Simulation summary

amorphous HfO2 with 6.7 OH per nm², then modified (added HCl: 0.8 per nm²), recoil ejection of HfCl from the surface, COM kick to HfCl along the outward normal, 6 Hf-O bonds to slab, group's Hf at depth 3.26 Å from topmost atom, A_cell = 1.19 nm², T = 0 K
functional: r2SCAN
remark: a learned potential made the glass
mean length of its Hf-O bonds to the surface before the kick: 2.19 Å
Hf-Cl bond length within the group before the kick: 2.61 Å
pre-recoil total Bader charge of the fragment: 1.87 e
pre-kick Bader charge of the kicked Hf: 2.62 e
mean partial charge from Bader analysis on the oxygen attached to it before momentum transfer: -1.30 e